DFT results

formula; space group; case; method; remark; result
free pair of neutral palladium and lutetium atoms; -; lowest electronic state found, spin-unrestricted; scalar-relativistic PBE0; unlike r2SCAN's; net number of unpaired spins at a separation of 0.9 Å 1
a-Ga2O3; -; one H2O molecule, at one cell's lowest site, centred 2.59 Å from the nearest atom of the undisturbed glass, closest contact H to O 1.43 Å; PBE0-D3(BJ) on r2SCAN+rVV10 geometries; "not checked against measurements; a learned potential made the glass; bonds of the glass change; for the intact gas, which may also react with the glass"; E(host + dissolved gas) − E(host) − E(free gas) -0.93 eV
dissociation step *CCCC → *CCC + *C on the Al-terminated (110) facet of Al3Ti; -; -; rev-vdW-DF2; "this method missed its lab check; the surface itself rearranges"; activation energy from the adsorbed reactant 0.62 eV
V_O in amorphous Ga-Zn-O (Ga:Zn = 5:1 at. ratio); -; 174-atom sample no. 7; HISS + transition-state theory with r2SCAN prefactors; "a learned potential made the glass; not checked against measurements; the highest saddle's energy is only estimated"; "log₁₀ D_eff (cm² s⁻¹) at 100 °C, accounting for trapping in charge state 0, with the Fermi level at the conduction-band minimum -38.7; log₁₀ D_eff (cm² s⁻¹) at 200 °C, accounting for trapping in charge state 0, with the Fermi level at the conduction-band minimum -31.0; log₁₀ D_eff (cm² s⁻¹) at 300 °C, accounting for trapping in charge state 0, with the Fermi level at the conduction-band minimum -25.9; log₁₀ D_eff (cm² s⁻¹) at 400 °C, accounting for trapping in charge state 0, with the Fermi level at the conduction-band minimum -22.4"
a vacancy of Mo beside a vacancy of Te in free-standing monolayer 2H-MoTe2; -; -; r2SCAN+rVV10; such values missed their lab check; "charge-state transition level (-/2-) referenced to the VBM 1.35 eV; charge-state transition level (-/2-) under the CBM -0.18 eV; CTL (-1/-2) w.r.t. vacuum -3.72 eV"
clean Si(001)-2×1, with its top layer of Ge; -; reaction Te (adatom) + Ge (top layer) → Te (top layer) + Ge (adatom) (an adatom's exchange into the top layer), 2.36 nm² cell; transition-state theory on HSE06-D3(BJ)//r2SCAN+rVV10; not checked against measurements; "base-10 logarithm of the barrier-crossing rate constant in s⁻¹ at 400 °C 5.9; base-10 logarithm of the barrier-crossing rate constant in s⁻¹ at 600 °C 7.5; base-10 logarithm of the barrier-crossing rate constant in s⁻¹ at 800 °C 8.5; base-10 logarithm of the barrier-crossing rate constant in s⁻¹ at 1000 °C 9.2"
isolated slab with 6 metal-atom layers built from bulk ferroelectric Pca21 HfO2 in the (001) orientation; -; polar axis c, with 4 H2O taken up on each face and 1 × (H⁺ taken off on the positive face and H⁺ added on the negative face) per 26 Å² cell; LDA on r2SCAN+rVV10 geometries; "not checked against measurements; rough, as the bare film leaves this phase"; cumulative H2O adsorption energy per cell on the initially bare film (negative if energetically favoured) -11.826 eV
A15 Mo3Si; Pm-3n; -; rev-vdW-DF2; -; "shortest Mo-Mo interatomic distance 2.446 Å; d_min(Mo-Si) 2.734 Å"
gas-phase reaction Ti(MeCp)(OiPr)3 → Ti(MeCp)(OH)(OiPr)2 + propene; -; -; r2SCAN-D4//PBE0-D3(BJ); not checked against measurements; reaction enthalpy ΔHr at T = 298 K 77.4 kJ/mol
Si3 W5; I4/mcm, no. 140; off-center substitutional O at the Si site, the 8h Si site; PBEsol + defect scattering theory; "not checked against measurements; spin-orbit coupling would change it; another form has nearly the same energy"; direction-averaged residual resistivity per atomic percent in the dilute limit 37.9 μΩ cm per at.%
the reaction HCOOH* + Cl* → HCOO* + HCl* on Mo(110) precovered with 5.3 Cl per nm²; -; 1.12 nm² cell; RPBE//rev-vdW-DF2; "the layer rearranges into a higher form than its reference, and a lower one may exist; only an estimate, as no saddle converged"; transition-state energy relative to the separately adsorbed reactants 0.95 eV
GaF3(01-12), fivefold site; -; reaction Ga* + 3 F* + Hhfac(g) → Ga vacancy + GaF2(hfac)(g) + HF(g) at a top Ga atom (originally bonded to 5 F), 2.01 nm² cell; rev-vdW-DF2//r2SCAN+rVV10; r2SCAN+rVV10 missed its lab check on which materials etch; ΔE_overall per atom removed 3.05 eV
gas-phase reaction HfCpCl3 + SiH(OSiH3)3 → Hf(Si(OSiH3)3)Cl3 + CpH; -; "second reactant: a molecular model of a hydride; surface modeled: silica"; PW6B95-D3(BJ)//ωB97X-D3(BJ); "not checked against measurements; the saddle lies below the separated products; another of the model's groups binds in the highest saddle, which may lie too low"; enthalpy barrier at 298 K with respect to the free reactants on the singlet potential energy surface 212.8 kJ/mol
6.25 cat.% La-doped ZrO2 in the m-phase (P21/c) with 1.56% of its O sites vacant for charge balance and the dopants progressively filling adjoining cation layers perpendicular to the b direction of the ferroelectric cell; -; stress-free, Zr30La2O63 cell; DFT (PBEsol); not checked against measurements; relative energy with respect to the ferroelectric Pca2_1 phase -30.1 meV per formula unit
amorphous oxide with a metal composition of In:Ga:Zn = 1:1:2; -; "H atom (of a hydroxyl; nearest O at 1.002 and 1.61 Å; its O has Zn at 1.98 Å (which has 5 O), Zn at 2.05 Å (4 O), In at 2.33 Å (6 O)) at interstitial H (charge +1; as a hydroxyl; nearest metals Zn at 2.2 Å, Zn at 2.4 Å, Zn at 2.5 Å, Ga at 2.5 Å and In at 2.7 Å)"; LAK on r2SCAN geometries; "such values missed their lab check, which had only other elements; a learned potential made the glass"; "²H C_Q 0.182 MHz; EFG asymmetry parameter η 0.03"
wurtzite CoO(0001) with 5.7 bridging OH per nm² (a model of native cobalt oxide); -; "reaction BuPO3H2 → O2P(OH)Bu* + H* (by O-H scission; BuPO3H2 = butylphosphonic acid), 1.40 nm² cell"; HSE06-D3(BJ)//r2SCAN+rVV10; not checked against measurements; energy change from isolated reactants to adsorbed products, surface annealed -3.00 eV